compound	system	method	remark	result
glassy Zn2SiO4	reaction Zn-O + HF → Zn-F + H-O of one molecule with one Zn-O bond, one scissile bond of 2.04 Å picked for a low-energy TS, attacked Zn centre bearing 5 O, departing O bearing 1 Si and 2 Zn at 104° and 125° to the scissile bond	PBE0-D3(BJ) on r2SCAN+rVV10 geometries	a learned potential made the glass; the molecule falls apart with no barrier	calculated Eg (supercell, Γ, product state) 4.85 eV
glassy GeSe	reaction Ge-Ge + NH3 → Ge-NH2 + H-Ge of one molecule with one Ge-Ge bond, at one 2.5 Å bond picked for a low transition state, with the attacked Ge bonded to 4 Ge, and the leaving Ge to 3 Se and 1 Ge at angles of 92°, 93° and 148° to the bond	r2SCAN+rVV10	a learned potential made the glass	calculated Γ-point band gap of the cell before the molecule is introduced 0.94 eV; calculated Γ-point band gap of the supercell in the pre-reaction complex 0.87 eV; calculated Eg (supercell, Γ, product state) 0.99 eV